Computed values

AcScNpO6 (P-31c); DFT-r2SCAN; magnetic polarization J: 0.082 T
SbSe2 (P-3m1); r2SCAN+rVV10; ε″ (interband, 3 eV): 14; ε″ (interband, 5 eV): 12
PbY6O12 (P-1); DFT-r2SCAN; atomic volume: 14.0 Å³/atom
MgCuP (P-62m); DFT-HSE06; theoretical direct gap Eg^dir: 1.09 eV; theoretical band-gap energy (incl. SOC): 0.20 eV; theoretical smallest direct gap including spin–orbit coupling (SOC): 1.09 eV
Y5SnS5 (C2/m); r2SCAN+rVV10; free-carrier plasma energy without interband screening: 2.84 eV; lowest principal unscreened plasma frequency: 2.51 eV; first (lowest) plasmon energy: 1.02 eV; transparency window width above the plasmon energy: 0.06 eV; solar energy absorption of an opaque layer: 71 %; daylight transmittance of a 10 nm film: 59 %
Cs2PbBr3Cl (Immm); r2SCAN+rVV10; ΔE(VB1–VB2): 1.27 eV
NaICl3 (C2/m); r2SCAN+rVV10; distance between the nearest iodine and chlorine atoms: 2.50 Å; distance between the nearest sodium and chlorine atoms: 2.76 Å
Ac4AuS7 (C2/m); r2SCAN+rVV10; theoretical band-gap energy (incl. SOC): 0.00 eV